First-principles data

When gaseous AsFBr⁻ (singlet, anion of: bromofluoroarsenic) is calculated with ωB97X-D3(BJ) (remark: a ground state's spin is unsure), the R_As–F is 1.820 Å, the R_As–Br is 2.429 Å and the Br–As–F angle is 97 °.